Within PET-OMat-S (machine-learned potential), Ag3 S3 Se1 V1 in R3m, No. 160 is found to have a heat of formation of -0.40 eV per atom.
Within r²SCAN, Ba1 O8 Ti1 V2 in C2/m, No. 12 is found to have a heat of formation of -2.98 eV per atom.
Hg1 W3 in Pm-3n, No. 223 was studied in HSE06, where its heat of formation equals 0.63 eV per atom.
Ba2 Cu1 Mg1 in R3m, No. 160 was studied in TPSS (remark: doubtful: it includes the strain energy of another functional's geometry), where its heat of formation equals 0.05 eV per atom.
ordered SrAl0.5In1.5 in Cm, No. 8 was studied in OFR2 (remark: doubtful: it includes the strain energy of another functional's geometry), where its heat of formation equals -0.49 eV per atom.
double perovskite Sr2CrSbO6 in C2/m, No. 12 was studied in HSE06, where its heat of formation equals -2.39 eV per atom.
Within LDA, Y2SnC in R-3m is found to have a heat of formation of -0.59 eV per atom.
AgBi3O6 in P2/m was studied in HSE06, where its heat of formation equals -0.75 eV per atom.
PtTe in R3m was studied in optB88-vdW, where its heat of formation equals -0.10 eV per atom.
Within vdW-DF-C09, ordered Ni5Sn0.5Ge0.5 in C2/m, No. 12 (remark: doubtful: it includes the strain energy of another functional's geometry) is found to have a heat of formation of -0.10 eV per atom.
Ge2 In2 La1 in P-3m1, No. 164 was studied in LDA, where its heat of formation equals -0.37 eV per atom.
Within PET-OMAD-S (machine-learned potential), LuWN3 in P21/m is found to have a heat of formation of -0.89 eV per atom.
Ta3VNb2Ru2 in Fmmm was studied in GGA-PBEsol, where its heat of formation equals -0.23 eV per atom.
Hf1 In1 Nb3 Pt1 in P1, No. 1 was studied in rMS-RPBEl (remark: doubtful: it includes the strain energy of another functional's geometry), where its heat of formation equals -0.28 eV per atom.
Co1 Ir1 V1 in P63/mmc, No. 194 was studied in r²SCAN, where its heat of formation equals -0.34 eV per atom.
Within r²SCAN+D3(BJ)-ATM, As4 B8 P3 Sb1 in Pm, No. 6 (remark: doubtful: it includes the strain energy of another functional's geometry) is found to have a heat of formation of -0.15 eV per atom.